Computed values

| Compound | Space group | Case | Theory | Surface energy σ [J m-2] |
|---|---|---|---|---|
| RuAl2 (110) | I4/mmm, no. 139 | 4.4 Å thick | PET-MAD-S 1.6 (machine-learned potential) | 1.94 |
| RhTe2 (100) | Pnnm, no. 58 | 13.5 Å thick | PBEsol | 1.06 |